Ga5AlP6 (space group Pmm2), neutral vacancy on the P sublattice (site 3 of 4), 24-atom host supercell by optB86b-vdW -> calculated occupied-unoccupied gap 0.000 eV
zircon-type LuVO4 (space group I41/amd), H substituting for O, 1 in 24 by DFT (r2SCAN) -> calculated occupied-unoccupied gap 0.460 eV
Rb2CdGe (space group Cmcm), P substituting for Ge, 1 in 8 by DFT (PBEsol) -> calculated occupied-unoccupied gap 0.000 eV
CdHg2ZnS4 (space group I-42m), Cl substituting for S, 1 in 16 by DFT-LDA -> calculated occupied-unoccupied gap 0.000 eV
W3MoS6Te2 (space group P-6m2) by hybrid DFT (HSE06) -> calculated occupied-unoccupied gap 0.065 eV
La3Cu3Sb4 (space group I-43d), Ge incorporated on the Sb sublattice, dopant: Ge, 12.5% by WC -> calculated occupied-unoccupied gap 0.000 eV
Al2CO (aluminum monoxycarbide) (space group P-4m2), Si incorporated on the C sublattice, substitution level 1/8 by N12 -> calculated occupied-unoccupied gap 0.199 eV
SrCaTi2N4 (space group P4mm), neutral Sr interstitial, 32-atom cell by PBEsol0 -> calculated occupied-unoccupied gap 0.000 eV
Ge2ZrTiO6 (space group R3m), Al incorporated on the Ge sublattice (site 2 of 2), substitution level 1/6 by OFR2 -> calculated occupied-unoccupied gap 0.752 eV
sulphotsumoite (Bi3Te2S), W incorporated on the Bi sublattice (next to 3 S), dopant: W, 16.7% by rSCAN -> calculated occupied-unoccupied gap 0.041 eV
4H-germanium, substitutional Cr (site 2 of 2), substitution level 1/32 by hybrid DFT (HSE06) (remark: doubtful: the moment doesn't fit the electron count, so bands are partly filled on this k-mesh) -> calculated occupied-unoccupied gap 0.000 eV, total spin magnetic moment of the cell 3.492 μB, highest spin moment of any atom 3.533 μB
Ga3N2As (space group P63mc), Si incorporated on the Ga sublattice (next to 4 N), substitution level 1/24 by r2SCAN+rVV10 -> calculated occupied-unoccupied gap 0.000 eV
Pb7SnS8 (space group P4/mmm), As incorporated on the S sublattice (site 3 of 4), substitution level 1/16 by DFT (PBEsol) -> calculated occupied-unoccupied gap 0.000 eV
GaAl7N7As (space group Pm), Sc substituting for Al (site 1 of 7), 1 in 14 by DFT (r2SCAN) -> calculated occupied-unoccupied gap 0.199 eV
Mg2HfTi3O10 (space group Cm), neutral vacancy on the Ti sublattice (site 3 of 3), 48-atom host supercell by DFT (r2SCAN) -> calculated occupied-unoccupied gap 0.668 eV
Mo2STe3 (space group P3m1) by SCAN+rVV10 -> calculated occupied-unoccupied gap 0.000 eV
Al3B5P5As3 (space group P3m1), Se incorporated on the P sublattice (site 1 of 5), substitution level 1/15 by hybrid DFT (HSE06) -> calculated occupied-unoccupied gap 0.000 eV
Rb2PoBr6 (space group I4/m), Te incorporated on the Br sublattice (3-fold site), substitution level 1/24 by DFT (r2SCAN) -> calculated occupied-unoccupied gap 0.840 eV
delafossite LaCuO2 (space group R-3m), Mo incorporated on the Cu sublattice, substitution level 1/8 by DFT (PBEsol) -> calculated occupied-unoccupied gap 0.220 eV
Ra2TeF2 (space group I4/mmm), As substituting for Te, 1 in 5 by DFT-LDA (remark: doubtful: the cell's symmetry or starting geometry may have kept it from a lower structure) -> calculated occupied-unoccupied gap 0.000 eV
TiS3 (titanium trisulfide) (space group P21/m), Al incorporated on the Ti sublattice, substitution level 1/8 by HSE06+D3(BJ) -> calculated occupied-unoccupied gap 0.000 eV
Ba2HfTe4 (space group P21/m), V substituting for Hf, 1 in 4 by hybrid DFT (HSE06) -> calculated occupied-unoccupied gap 1.511 eV, total spin magnetic moment of the cell 1 μB, highest spin moment of any atom 1.375 μB
Pb4SeTe3 (space group Pmmm), Sb incorporated on the Pb sublattice (site 2 of 3), substitution level 1/16 by DFT (PBEsol) -> calculated occupied-unoccupied gap 0.000 eV
LuHCl, C incorporated on the H sublattice in a sheet, substitution level 1/8 by HSE12 (remark: doubtful: the run may have ended in a false, metastable or unconverged electronic or spin state) -> calculated occupied-unoccupied gap 0.627 eV